compound & system & method & remark & result \\
\hline
one Ru atom on free-standing monolayer GaS with one S vacancy in the upper face & - & RPBE on r2SCAN+rVV10 geometries & the same calculation in r2SCAN+rVV10 missed its lab check & binding energy at the most stable site, relative to the free atom (positive = bound) 5.98 eV; energy change from an adatom on the pristine sheet to the most stable site -4.81 eV \\
the reaction Ru(tmm)(CO)* → Ru(CO)* + tmm* on Al-terminated RuAl(100) & tmm: trimethylenemethane & RPBE//rev-vdW-DF2 & this method puts whole depositions too far uphill & ΔE of reaction with adsorbates at infinite separation -0.15 eV \\
O at the coincidence interface of Cu(111) with N-terminated WC-type TaN(0001) & one solute atom per 0.66 nm², matched at 4:3 surface cells, rotated by 30°, TaN strained by -0.6% and -0.6% & RPBE & not checked against measurements; an idealized interface, with no sites tried inside the TaN & segregation energy at the most stable site, relative to an interstitial site in bulk Cu (negative = favorable segregation) -0.45 eV \\
W at the Cu(111)/β-Si3N4(0001) coincidence interface & area per solute 0.50 nm², supercell with 9:1 surface cells, rotation angle 0°, in-plane strains in Si3N4 of -0.3% and -0.3% & RPBE & the same calculation in r2SCAN missed its lab check; an idealized interface, with no sites tried inside the Si3N4; the conductor would break within itself first; the fracture surfaces are metastable; includes a transfer of charge that parted faces wouldn't have & Rice-Wang change in work of separation per solute atom, solute on the Si3N4 fracture surface (negative if embrittling) 0.44 eV \\
gas-phase dissociative electron attachment e⁻ + SbH2(NHMe) → SbH2 + NHMe⁻ & - & r2SCAN-D4//ωB97X-D3(BJ) & not checked against measurements & 0 K thermochemical threshold energy 1.83 eV \\
GaN (wurtzite), Ca content 16.7% and Sn content 16.7% of cation sites & unstressed, disorder represented by a single Ga32Ca8Sn8N48 quasirandom cell & r2SCAN+rVV10 & not checked against measurements & thickness-mode electromechanical coupling coefficient kt² 4.3 % \\
gas-phase reaction RuF5 + SiH4 → RuHF4 + SiH3F & - & ωB97M-V//PBE0-D3(BJ) & not checked against measurements & ΔrH(298 K) -205.8 kJ mol⁻¹; Gibbs free energy of reaction at 298 K and 1 bar -210 kJ mol⁻¹; Gibbs free energy of reaction at 500 K and 1 bar -213 kJ mol⁻¹; Gibbs free energy of reaction at 700 K and 1 bar -216 kJ mol⁻¹ \\
gaseous Ca(O2CH) & name: (formato)calcium & B2GP-PLYP-D3(BJ)//ωB97X-D3(BJ) & not checked against measurements & ionisation energy (vertical) 5.60 eV; adiabatic IE 5.52 eV; vertical electron affinity 0.70 eV; adiabatic EA 0.78 eV; VDE (anion) 0.81 eV \\
Co(CH2CHCH2) adsorbed on CoAl(110) exposing both Al and Co atoms & - & rev-vdW-DF2 & the program warned about an electronic state & net Bader charge of the adsorbate -0.27 e; ΔWF on adsorption, 0.91 nm² per adsorbate -0.66 eV; harmonic ν_max of the adsorbate 3111 1/cm \\
a-SiO2 (4.1 OH/nm²) & (cyclopentadienyl)tris(dimethylamido)hafnium adsorbed on a full inhibitor layer of benzotriazole (bound by benzotriazole + OH* → C6H4N3* + H2O; 2.1 per nm²), less one molecule per cell,, surface cell area 1.45 nm² & r2SCAN+rVV10 & not checked against measurements; one patch of a glass that a learned potential made; the reference layer relaxed to a lower form; the slab has a lower form & molecular adsorption energy (negative if bound) -0.96 eV \\
oxygen adatom on oxygen-precovered iridium (111) (5.0 × 10¹⁴ preadsorbed atoms/cm²) & supercell area of 1.61 nm² & rev-vdW-DF2 & this method missed its lab check on clean surfaces; the clean surface's cell may differ in width & change in adsorbate binding energy from the clean surface (positive = weakened, negative = strengthened) 0.32 eV \\
the gas-phase reaction Sc(NEtMe)3 → Sc(NEtMe)2 + NEtMe & - & r2SCAN-D4//PBE0-D3(BJ) & not checked against measurements & BDE at 298 K 340.2 kJ mol⁻¹ \\
the gas-phase addition WO2Cl2 + CH3OH → WO(CH3O)(OH)Cl2 & - & ωB97M-V//ωB97X-D3(BJ) & not checked against measurements & activation enthalpy at 298 K relative to the separated reactants on the singlet surface 36.3 kJ mol⁻¹ \\
SiBr2Cl2_ads → SiBrCl2_ads + Br_ads on silicon-terminated TiSi2(111) with the C54 structure & - & optB88-vdW//rev-vdW-DF2 & the same calculation in rev-vdW-DF2 missed its lab check & barrier height from the adsorbed reactant to the transition state 0.45 eV; Ea,app (from the gas-phase reactant) -0.11 eV \\
interstitial N at the Σ3 (111)[1-10] symmetric tilt grain boundary in bcc Mo & one N atom per 0.17 nm² of boundary, pulled along its normal at 0 K with the lateral lattice held, 30-site bicrystal 4.5 Å across at its narrowest with boundaries 14 Å apart & RPBE & not checked against measurements; usually a few % past an instability & theoretical tensile strength from the maximum of the normal stress–strain curve 30.4 GPa \\
reaction GeCl3(OCH2CF3)(g) + e⁻ → GeCl2(OCH2CF3)⁺(g, rearranged) + Cl⁻(g) + e⁻ & - & PBE0-D3(BJ)//ωB97X-D3(BJ) & not checked against measurements & 0 K thermochemical threshold energy 8.25 eV \\
amorphous oxide with a metal composition of In:Ga:Zn = 1:3:6 & In atom (bonded to 5 O; 3.45 Å from the defect) at an O vacancy holding one H (charge +1; as H on metal; the missing O was bonded to 1 In, 1 Ga and 1 Zn; nearest metals Ga at 2.0 Å, Zn at 2.3 Å, In at 2.7 Å, Zn at 3.3 Å and Zn at 3.5 Å) & LAK on r2SCAN geometries & such values missed their lab check, which had only other elements; a learned potential made the glass; includes a lasting rearrangement of the glass & nuclear quadrupole interaction constant C_Q(¹¹⁵In) 226 MHz \\
CH3CH2O on Rh(111) with 6.0 preadsorbed Cl atoms per nm² & supercell area of 1.01 nm² & rev-vdW-DF2 & - & shortest interfacial O–Rh bond, adsorbate O to surface Rh 2.11 Å; d(C–H) in the adsorbate 1.10 Å; C–C bond length in the adsorbate 1.51 Å; d(C–O) in the adsorbate 1.45 Å \\
gaseous GeN & name: germanium mononitride & PBE0-D3(BJ)//ωB97X-D3(BJ) & not checked against measurements & ionisation energy (vertical) 9.58 eV; adiabatic IE 9.21 eV; vertical electron affinity 2.56 eV; adiabatic EA 2.62 eV; VDE (anion) 2.65 eV \\
gas-phase reaction SeMe(OH) → SeMe + OH & - & a collision-limit estimate on PBE0-D3(BJ) & not checked against measurements & log10(k∞,max/s⁻¹) at 200 °C -11.6; log10(k∞,max/s⁻¹) at 300 °C -6.6; log10(k∞,max/s⁻¹) at 400 °C -3.1 \\
amorphous InGaZnO4 quenched at 3 K/ps & O atom (bonded to 1 In, 1 Ga and 1 Zn; 2.79 Å from the defect) at interstitial H (charge -1; as H on metal; nearest metals In at 1.9 Å, Zn at 1.9 Å, Zn at 2.5 Å, In at 3.2 Å and In at 3.3 Å) & DFT (r2SCAN) & not checked against measurements; a learned potential made the glass; usually not the lowest form at this charge; includes a lasting rearrangement of the glass; without the cell's charged background, about 0.2 eV higher per unit of positive charge; with the core hole its sign may differ & initial-state O 1s core-level binding energy shift relative to the O average in the defect-free film -0.49 eV; initial-state ΔBE(O 1s) vs. the same atom without the defect 0.07 eV \\
reaction of the adsorbed tetramethylethylenediamine complex Ni(tmeda)Cl2 with adsorbed Al(C2H5)2 to yield the adsorbates Ni(tmeda)Cl and Al(C2H5)2Cl on NiAl(110) terminated by aluminum and nickel & tmeda: tetramethylethylenediamine & harmonic transition-state theory on r2SCAN+rVV10//rev-vdW-DF2 & the same calculation in rev-vdW-DF2 missed its lab check on barriers; further bonds break past the saddle & log10 of the forward rate coefficient in s⁻¹ per surface site at 200 °C, for unit coverages of the reactants 9.1; log10 of the forward rate coefficient in s⁻¹ per surface site at 300 °C, for unit coverages of the reactants 9.6; log10 of the forward rate coefficient in s⁻¹ per surface site at 400 °C, for unit coverages of the reactants 9.9; log10 of the backward rate constant in site⁻¹ s⁻¹ at 300 °C and unit coverages 4.1 \\
gas-phase dissociation Cu(NH2)(acac)⁺ → Cu(NH2) + acac⁺ (rearranged) & acac: acetylacetonato & ωB97M-V//ωB97X-D3(BJ) & not checked against measurements; a ground state's spin is unsure; spin-contaminated & dissociation energy D_0 3.50 eV \\
amorphous oxide with a metal composition of In:Ga:Zn = 1:1:4 & Zn atom (bonded to 4 O; 2.47 Å from the defect) at an O vacancy (charge 0; the missing O was bonded to 1 In and 3 Zn; nearest metals Zn at 1.5 Å, Zn at 1.7 Å, In at 1.9 Å, Zn at 2.5 Å and Zn at 3.6 Å) & DFT (r2SCAN) & not checked against measurements; a learned potential made the glass; with the core hole its sign may differ & initial-state Zn 1s core-level binding energy shift relative to the Zn average in the defect-free film 0.16 eV; initial-state ΔBE(Zn 1s) vs. the same atom without the defect 0.37 eV \\